LDA predicts that ordered AlP0.5As0.5 (Pmn21) (remark: doubtful) has a hole effective mass (harmonic mean over directions) of 0.445 m₀.
PBE gives PbHfZr2Ba4O12 (I4/mmm) (remark: doubtful) a hole effective mass (harmonic mean over directions) of 1.846 m₀.